Calculated properties

GGA-PBEsol predicts that AlIn2AgLa (space group I-4m2, #119) has an energy of formation of -0.36 eV/atom.
r²SCAN gives W5Ta2Nb (space group Pm, #6) an energy of formation of -0.07 eV/atom.